Calculated properties

FeCo2PtN (P4/mmm) | rMS-RPBEl | net magnetic moment 1.26 μB per atom
Fe5PdNi6 (Cmmm), -4.5% uniaxial strain along [100] | PBEsol | net magnetic moment 1.43 μB per atom